Computed values

## CeCoF6 (R-3m)
r2SCAN+U shifted to the HSE06 gap results
direct absorption coefficient at 589 nm: 0.015 per μm
ideal solar cell efficiency for a 0.5 μm thick absorber with direct absorption only: 11.9 %

## Ba2GaSbS5 (Pnma)
r2SCAN+rVV10 and r2SCAN results
effective mass of the electron polaron: 0.81 m₀

## wurtzite zinc monoxide (P63mc), Al-for-Zn substitution
r2SCAN with HSE06 band edges results
remark: further charges may be stable
(0/+1) defect level above the top of the valence band: 2.49 eV
lab value: ZnO (P63mc): defect level below the conduction band 53 meV (for Al, donor, two-electron satellite photoluminescence)

## Fm-3m lead sulfide (100) with a Fm-3m sodium fluoride (100) overlayer
r2SCAN+rVV10 with HSE06 band edges results
remark: this method missed its lab check
CBO (NaF relative to PbS): 4.15 eV

## Ba2CoSbO6 (C2/m)
r2SCAN+U shifted to the HSE06 gap results
refractive index along the b axis at 589 nm: 2.08
index of refraction at 589 nm for light polarized 32° from the c-axis: 2.12
refractive index at 589 nm in a direction 52° from the a axis: 2.28

## Sm4MgRh (F-43m)
r2SCAN meta-GGA results
ΔE_f: -0.39 eV atom⁻¹

## VZn (Cmme)
r2SCAN meta-GGA results
E above hull: 42 meV atom⁻¹

## Rh2Ge (Pnma)
r2SCAN meta-GGA results
lowest bare plasma energy over all polarisations: 2.78 eV
lowest plasmon energy: 22.49 eV
hyperbolic bandwidth: 0.00 eV